Calculated properties

At the PET-OMat-S+D3(BJ) (machine-learned potential) level, H₂InBr₅ (space group P1, No. 1) shows a lowest q = 0 optical phonon frequency ν_opt (minus sign if imaginary) of 29.59 cm-1.